Calculated properties

With r²SCAN, we obtain for ordered Sn0.5Ge0.5S0.75Se0.25 (Cm, No. 8) (-2% isotropic strain within the (001) plane) (remark: doubtful: it relaxed to a cell whose proportions differ from the given one's by over 8%) a volume of 23.8 Å³ per atom. With r²SCAN, we obtain for Ti4BN3 (Pm-3m) (on the lattice of Zr4BN3) a mean distance to the nearest neighbour of 2.328 Å and a mean distance from the Ti site to its 6 nearest neighbours of 2.328 Å. With MS1, we obtain for La2Au4Zn2GaSn (C222, No. 21) a density of states within about 0.2 eV of the Fermi level of 0.513 states/eV per atom. With SCAN, we obtain for ordered Ta0.5Nb0.5As0.5P0.5 (Pmm2, No. 25) (-2% isotropic strain within the (001) plane) a density of states within about 0.2 eV of the Fermi level of 0.124 states/eV per atom. Calculations on ordered SrZn0.5Cd0.5OS (Cm, No. 8) with SevenNet-0 (machine-learned potential) yield a shear modulus (Hill average) of 26.50 GPa, a Young's modulus (Hill average) of 68.97 GPa, a Poisson's ratio (Hill average) of 0.301, a longitudinal speed of sound in a polycrystal of 4.632 km/s, a transverse speed of sound in a polycrystal of 2.471 km/s and an elastic Debye temperature of 295.7 K. Calculations on HfRu3N4 (Pm-3m, No. 221) with HSE yield a net magnetic moment of 0.33 μB per atom. Calculations on HfZrZnIn (I4/mmm, No. 139) (P = 10 GPa) with rVV10 yield a density of states within about 0.2 eV of the Fermi level of 0.774 states/eV per atom. Calculations on ordered Sn0.5Ge0.5 (P-3m1, No. 164) (P = 4 GPa) with GFN1-xTB (tight binding) yield a volume of 26.8 Å³ per atom. With PET-OMAD-S (machine-learned potential), we obtain for ReIr5 (Cmmm, No. 65) (+3% isotropic strain within the (001) plane) an energy relative to the unstrained cell of 48.02 meV/atom and a mean in-plane stress, positive in tension of 17.23 GPa. With MS-PBEl, we obtain for TaAu2Cu (P4mm) a density of states within about 0.2 eV of the Fermi level of 0.614 states/eV per atom. Calculations on GaAlBSbP2 (C2, No. 5) with HSE yield a theoretical band gap of 0.89 eV. With GGA-PBEsol, we obtain for Ba2ZnSeO6 (Fm-3m) (+1.2% biaxial strain in the (001) plane) a volume of 12.6 Å³ per atom. Calculations on BaMg2SeS2 (Immm, No. 71) (+1.5% strain applied along the [001] axis) with optB88-vdW yield a volume of 25.1 Å³ per atom. With GGA-PBEsol, we obtain for MgZnHgO3 (P2/m) (+2% uniaxial strain along [001]) a lowest optical phonon at the zone centre (negative if imaginary) of 65.09 cm⁻¹. Calculations on Sc2Co4BCSi2 (Amm2, No. 38) with r2SCAN+rVV10 yield a volume of 11.2 Å³ per atom. With LDA, we obtain for AgY2 (P4/mmm, No. 123) a density of states within about 0.2 eV of the Fermi level of 0.963 states/eV per atom. When Ru2Ge3 (P-4c2) is measured, the band gap is 0.34 eV (tetragonal (high-temperature), high-temperature phase, from resistivity, resistivity vs temperature). With HSE, we obtain for Ru2Ge3 (P-4c2, No. 116) a theoretical band gap of 0.77 eV. Calculations on NiAuAl2 (R3m, No. 160) with PET-OMat-S (machine-learned potential) yield an elastic constant C44 of 47.39 GPa, a Poisson's ratio (Hill average) of 0.392, a longitudinal speed of sound in a polycrystal of 4.274 km/s, a transverse speed of sound in a polycrystal of 1.799 km/s and an elastic Debye temperature of 244.8 K. Calculations on KLaCs2I6 (R3, No. 146) (lattice fixed to that of KLaTl2I6) with GW (G₀W₀@r2SCAN) yield a theoretical band gap of 5.97 eV. With SCAN, we obtain for ZrTiMo2S8 (Cm) (remark: doubtful: it includes the strain energy of another functional's geometry) a formation energy of -1.10 eV per atom. Calculations on Ni2ZnGe (Fm-3m) with rev-vdW-DF2 yield a formation energy of -0.24 eV per atom. As measured, CuInTe2 (chalcopyrite, I-42d) has a density of 6.1 g/cm³. With r²SCAN, we obtain for copper indium telluride (R3m, No. 160) a lattice constant a of 4.394 Å, a lattice constant c of 21.73 Å, a density of 5.943 g/cm³ and a mean distance to the nearest neighbour of 2.644 Å. With WC, we obtain for Pt6MgAl (Fm-3m) a theoretical band gap of 0.00 eV. Calculations on ScNbMoGa (P4mm, No. 99) (under biaxial strain of +1% in the (110) plane, other dimensions fixed) with PET-OMat-S (machine-learned potential) (remark: without LO-TO splitting) yield a highest zone-center phonon frequency of 245 cm⁻¹.